formula & system & method & remark & result \\
\hline
metal-insulator-metal stack of monoclinic (010) HfO$_2$ with (001) TiN electrodes and an additional oxygen dose of 7.5 × 10¹⁴ atoms/cm² & O atom (bonded to 1 H at 1.01 Å, 1 Ti at 2.05 Å and 2 Hf at 2.33 to 2.34 Å; bonded to the added H; 2.2 Å into the monoclinic HfO2(010) from the electrode's outer plane) at H on O's site (2.0 Å into the monoclinic HfO2(010) from the electrode's outer plane) in a stack & r2SCAN ΔSCF & atoms' shifts narrowly missed their lab check; one small model of the interface; includes a wider rearrangement of the stack; atoms move off their sites & core-level O 1s binding-energy shift (relative to the same atom without the defect) 1.47 eV \\
amorphous ternary oxide containing gallium and zinc in a mole ratio of 1 to 1 & Zn atom (neighbours O at 1.95, 1.98, 2.06, 2.10 and 2.44 Å; nearest metal Zn at 2.98 Å; 3.72 Å from the defect) at interstitial H (charge +1; as a hydroxyl; nearest metals Ga at 2.4 Å, Ga at 2.5 Å, Ga at 2.6 Å, Zn at 2.9 Å and Zn at 3.1 Å) & r2SCAN ΔSCF & not checked against measurements; a learned potential made the glass; includes a lasting rearrangement of the glass; without the cell's charged background, about 0.2 eV higher per unit of positive charge & core-level Zn 2p binding-energy shift (relative to its element's mean in the defect-free film) -0.04 eV \\
otherwise clean InAs(110) surface & reaction AsH3(g) + Cl* → AsH2* + HCl(g) (exchange with a surface group; the molecule's H atom bonds to the surface group's Cl atom, and the rest of the molecule stays on the surface) at a surface In atom, neighbouring As atom carrying H, lateral cell area 1.57 nm² & HSE06-D3(BJ)//r2SCAN+rVV10 & not checked against measurements & adsorption energy before reaction (negative if bound) -0.74 eV; reaction energy (from the separated reactants to the separated products) 0.67 eV \\
bare CoSi$_2$(111) slab whose topmost trilayer is Si–Co–Si & Cl atom (bonded to Si of the surface) of reacted WOCl4 (split into Cl2OW (on Co and Si), Cl (on Si) and Cl (on Co and Si)), at a coverage of 0.91/nm² & RPBE ΔSCF on r2SCAN+rVV10 geometries & not checked against measurements; other products may be lower & core-level Cl 2p3/2 binding-energy shift (relative to Cl bonded to W in gaseous WOCl4, after adding the adsorbate-free surface's work function) -1.77 eV \\